Computed values

Ti on Hf's site next to Y on Hf's site in monoclinic HfO2 in P21/c (charge 0, spin 1/2, about C1 symmetry, nucleus: Y with 7 O at 2.15 to 2.46 Å, part of the defect, 4.54 Å from the atom with the most spin) was studied in HSE (remark: a lower, rearranged state exists), where its Voronoi spin population of the atom equals 0.005 electrons, its s contribution to the site's PAW-sphere spin magnetisation equals 0.001 electrons, its spin-up minus spin-down p occupation in the atom's PAW sphere equals 0.006 electrons, its integrated d spin density inside the atomic PAW sphere equals 0.003 electrons and its f-electron spin density integrated over the atomic PAW sphere equals 0.001 electrons.
F at an interstitial site adjacent to a Be-on-Si substitution in 4H-carborundum (4H polytype, charge 0, spin 1/2, on the hexagonal site of Si, about Cs symmetry, nucleus: C with 4 Si at 1.88 to 1.89 Å, 2.84 Å from the atom with the most spin) was studied in r2SCAN on HSE06 geometries, where its Voronoi spin population of the atom equals 0.057 electrons.